Calculated properties

[DFT (LDA)] Ge2Si (Pmn21), -4.5% uniaxial strain along [001], other dimensions held (remark: doubtful): strain energy = 18.93 meV/atom
[PET-MAD-S 1.6 (machine-learned potential)] Al4HfZrC5 (R3m), -3% biaxial strain in the (0001) plane, other dimensions held: strain energy = 34.37 meV/atom, mean biaxial stress (tension positive) = -16.50 GPa